Simulation summary

crystal & space group & method & V/N [A^3/atom] \\
\hline
Mg2ZnBeTe4 & #82 & r2SCAN+rVV10 & 29.1 \\
SrNb2O4 & Pmmn & r2SCAN & 13.4 \\
NbCoGa5 & #123 & BEEF-vdW & 16.0 \\
Sc5Te4Se4 & #12 & r2SCAN+rVV10 & 26.5 \\